Computed values

At the PBEsol on r2SCAN+rVV10 geometries level, BaSnO<sub>3</sub> crystallized in a perovskite lattice (film orientation: (111), biaxial strain: -2%, SG: R-3m, axes: pseudocubic, a ≤ b ≤ c) (remark: this method missed its lab check) shows an optical permittivity along a of 4.80, an optical permittivity along b of 4.80 and an optical permittivity along c of 4.77. At the LDA level, a (110) superlattice of perovskite SrTiO3 and BaTiO3 (1 and 3 cation planes in turn, stress-free, space group Pm, pseudocubic axes a ≤ b) (remark: the same calculation in PBEsol on the r2SCAN+rVV10 structure missed its lab check) shows an optical permittivity along a of 6.30, an optical permittivity along b of 6.30 and an optical permittivity along c of 6.38. According to PBEsol, a superlattice of alternating rutile TiO<sub>2</sub> and HfO<sub>2</sub> layers in the (110) orientation (2/1 cation-plane sequence, zero-stress P-1 structure, ideal rutile axis convention, a ≤ b) (remark: the same calculation in PBEsol on the r2SCAN+rVV10 structure missed its lab check; the rutile cell can't hold a distortion that may lower it) has an optical permittivity along a of 5.75, an optical permittivity along b of 5.69 and an optical permittivity along c of 6.87. According to PBEsol, anatase TiO2 ((001) film at +3% biaxial strain, space group P41212, the ideal anatase cell's axes a ≤ b) (remark: the same calculation in PBEsol on the r2SCAN+rVV10 structure missed its lab check) has an optical permittivity along a of 6.70, an optical permittivity along b of 6.70 and an optical permittivity along c of 6.42.